We ran DFT (r²SCAN+U) on iron(II) titanate [P-1] (start: r²SCAN+U) and found that its starting DFT+U (r2SCAN+U) gap for G0W0 is 1.56 eV.